Within ωB97M-V/SMD//B3LYP-D4, the aqueous cleavage of the Si-C bond of Si(OH)3-CH2SiH3 (a cluster model of SiC or SiCO) by HF (3 further explicit waters, etchant at 1 mol/L, dissociative path) (remark: this method missed its lab check) is found to have a gas-phase electronic part of the Gibbs energy barrier at 25 °C of 90.6 kJ/mol, a continuum solvation part of the Gibbs energy barrier at 25 °C of 11.1 kJ/mol, a zero-point part of the Gibbs energy barrier at 25 °C of 2.2 kJ/mol, a thermal enthalpy part of the Gibbs energy barrier at 25 °C of -1.7 kJ/mol and an entropic (-TΔS) part of the Gibbs energy barrier at 25 °C of 54.2 kJ/mol.

the aqueous cleavage of the Si-Cl bond of Si(OSiH3)3-Cl (a cluster model of SiO2 with leftover Cl) by HF (3 additional explicit water molecules, 1 M etchant, direct pathway without adduct formation) was studied in ωB97M-V/SMD//B3LYP-D4 (remark: this method missed its lab check), where its gas-phase electronic part of the Gibbs energy barrier at 25 °C equals 16.8 kJ/mol, its continuum solvation part of the Gibbs energy barrier at 25 °C equals -33.7 kJ/mol, its zero-point part of the Gibbs energy barrier at 25 °C equals 7.8 kJ/mol, its thermal enthalpy part of the Gibbs energy barrier at 25 °C equals -1.6 kJ/mol and its entropic (-TΔS) part of the Gibbs energy barrier at 25 °C equals 61.6 kJ/mol.